formula & case & functional & remark & ΔE_B(Te 3d) relative to Te_As (q = +1) [eV] \\
\hline
GaAs & complex of a substitutional N impurity at the As site and a substitutional Te impurity at the As site, charge +1, atom: Te with 4 Ga at 2.67 to 2.74 Å, part of the defect & PBEsol ΔSCF on r2SCAN geometries & such values missed their lab check, which had only other elements; one k-point can split like atoms by about 0.3 eV & -0.05 \\